DFT results

* GaN, substitutional Hg impurity at the Ga site, charge +1, spin 1, about Cs symmetry, nucleus: Ga with 4 N at 1.93 to 1.97 Å, 1.97 Å from the atom with the most spin: PBEsol on HSE06 geometries (remark: the isotropic part lacks core polarization) isotropic ⁶⁹Ga hyperfine coupling a -24.3 MHz, axial ⁶⁹Ga hyperfine coupling b (A∥ = a + 2b) 1.16 MHz